DFT results

At the RPBE level, a missing silicon atom on the C11b WSi₂(110) surface terminated by a mixed silicon–tungsten layer (bulk-truncated surface) (remark: the same calculation in r2SCAN missed its lab check on pure metals' adatoms; this ideal face wouldn't be stable in equilibrium; may not be converged with the cell's size) shows an activation energy of diffusion, formation plus migration (along [-110], stoichiometric crystal at 300 °C) of 1.81 eV and an activation energy of diffusion, formation plus migration (across [-110], stoichiometric crystal at 300 °C) of 1.81 eV.